We ran r2SCAN on PBEsol geometries on randomly located oxygen interstitial defects (O_i) in RuSi (ruthenium monosilicide) in Pm-3m (N_defects/N_sites = 11.8/100) (remark: many defects may have changed form on relaxing; a cell changed shape, which a film might not allow) and found that its rough proportion of the projected density of states (PDOS) at the Fermi energy due to silicon is 7 %, its rough proportion of the projected density of states (PDOS) at the Fermi energy due to ruthenium is 89 % and its rough proportion of the projected density of states (PDOS) at the Fermi energy due to oxygen is 4 %.

We ran r2SCAN on PBEsol geometries on a-Rh80B20 (generated by melt quenching) (remark: a learned potential made the glass) and found that its approx. PDOS_Rh(E_F)/ΣPDOS(E_F) is 100 % and its approx. PDOS_B(E_F)/ΣPDOS(E_F) is 0.0 %.

When a-Ta36Si24N40 (generated by melt quenching) is calculated with r2SCAN on PBEsol geometries (remark: a learned potential made the glass), the approx. PDOS_Ta(E_F)/ΣPDOS(E_F) is 81 %, the approx. PDOS_Si(E_F)/ΣPDOS(E_F) is 8 % and the approx. PDOS_N(E_F)/ΣPDOS(E_F) is 11 %.

We ran r2SCAN on PBEsol geometries on vacancies created by randomly removing Cu atoms in Cu3Al in Pmmn (8% of Cu sites, equivalent to 6.2 per 100 total lattice sites) (remark: a cell changed shape, which a film might not allow) and found that its rough proportion of the projected density of states (PDOS) at the Fermi energy due to aluminum is 12 % and its rough proportion of the projected density of states (PDOS) at the Fermi energy due to copper is 89 %.

When Al randomly substituted for Ta in TaC (tantalum carbide) in Fm-3m (6% of Ta sites, equivalent to 2.9 per 100 total lattice sites) is calculated with r2SCAN on PBEsol geometries, the rough proportion of the projected density of states (PDOS) at the Fermi energy due to tantalum is 83 %, the rough proportion of the projected density of states (PDOS) at the Fermi energy due to carbon is 17 % and the rough proportion of the projected density of states (PDOS) at the Fermi energy due to aluminum is 0.0 %.

When antisite disorder in Al2Lu in Fd-3m (long-range order parameter 0.76, where 1 is ordered and 0 random) is calculated with r2SCAN on PBEsol geometries, the rough proportion of the projected density of states (PDOS) at the Fermi energy due to lutetium is 81 % and the rough proportion of the projected density of states (PDOS) at the Fermi energy due to aluminum is 19 %.

When randomly placed Si atoms on Mo sites in Mo in Im-3m (6.0 per 100 lattice sites) is calculated with r2SCAN on PBEsol geometries, the rough proportion of the projected density of states (PDOS) at the Fermi energy due to molybdenum is 99 % and the rough proportion of the projected density of states (PDOS) at the Fermi energy due to silicon is 1 %.

We ran r2SCAN on PBEsol geometries on randomly located hydrogen interstitial defects (H_i) in NiAl (nickel monoaluminide) in Pm-3m (N_defects/N_sites = 2.8/100) and found that its rough proportion of the projected density of states (PDOS) at the Fermi energy due to nickel is 91 %, its rough proportion of the projected density of states (PDOS) at the Fermi energy due to aluminum is 9 % and its rough proportion of the projected density of states (PDOS) at the Fermi energy due to hydrogen is 0.0 %.

We ran r2SCAN on PBEsol geometries on randomly placed Cu atoms on Al sites in IrAl in Pm-3m (11.8 per 100 lattice sites, or 24% of the Al sites) and found that its rough proportion of the projected density of states (PDOS) at the Fermi energy due to iridium is 78 %, its rough proportion of the projected density of states (PDOS) at the Fermi energy due to aluminum is 0.0 % and its rough proportion of the projected density of states (PDOS) at the Fermi energy due to copper is 22 %.

We ran r2SCAN on PBEsol geometries on vacancies created by randomly removing Si atoms in NiSi (nickel monosilicide) in Pnma (6% of Si sites, equivalent to 3.1 per 100 total lattice sites) (remark: a cell changed shape, which a film might not allow) and found that its rough proportion of the projected density of states (PDOS) at the Fermi energy due to nickel is 83 % and its rough proportion of the projected density of states (PDOS) at the Fermi energy due to silicon is 17 %.

We ran r2SCAN on PBEsol geometries on Hf randomly substituted for Si in HfSi (hafnium monosilicide) in Pnma (12% of Si sites, equivalent to 6.2 per 100 total lattice sites) and found that its rough proportion of the projected density of states (PDOS) at the Fermi energy due to hafnium is 92 % and its rough proportion of the projected density of states (PDOS) at the Fermi energy due to silicon is 8 %.

We ran r2SCAN on PBEsol geometries on O randomly substituted for N in TiN (titanium nitride) in Fm-3m (6% of N sites, equivalent to 2.9 per 100 total lattice sites) and found that its rough proportion of the projected density of states (PDOS) at the Fermi energy due to titanium is 89 %, its rough proportion of the projected density of states (PDOS) at the Fermi energy due to nitrogen is 10 % and its rough proportion of the projected density of states (PDOS) at the Fermi energy due to oxygen is 1 %.